an O vacancy near the interface of amorphous HfO2 on amorphous SiO2, 0.3 Å into the amorphous HfO2 from interface 1 | TASK (remark: one site in one model; a metastable level in HSE06; a lower structure may be missing; the same calculation in HSE06 missed its lab check) | trap energy E_T − E_V for the +2/+1 transition, with respect to the a-HfO₂ valence band: 3.81 eV
H interstitial near the amorphous HfO₂/amorphous Al₂O₃ interface, site in a-Al₂O₃ at 1.9 Å from interface no. 2, bound to 1 O in the +1 state and to 2 Hf in the -1 state | r2SCAN (remark: one site in one model; its depth differs with its charge; the same calculation in HSE06 missed its lab check) | trap energy E_T − E_V for the +1/-1 transition, with respect to the a-HfO₂ valence band: 2.63 eV